According to transition-state theory on r²SCAN+rVV10 (no better than guessing on published processes), the initial uptake of MoO2Cl2 with no inhibitor on bare WC(0001), ending in W versus amorphous HfO2 with 6.7 OH per nm² (10 Pa precursor partial pressure) (remark: this method missed its lab check on sticking probabilities; first steps on ideal surfaces, not a film's selectivity; one patch of a glass that a learned potential made; this approach missed its lab check on selectivity; uptake on WC(0001) may be too high) has a log10(rate on WC(0001) / rate on HfO2) at 250 °C of 0.0, a log10(rate on WC(0001) / rate on HfO2) at 400 °C of 0.0 and a log10(rate on WC(0001) / rate on HfO2) at 550 °C of 0.0.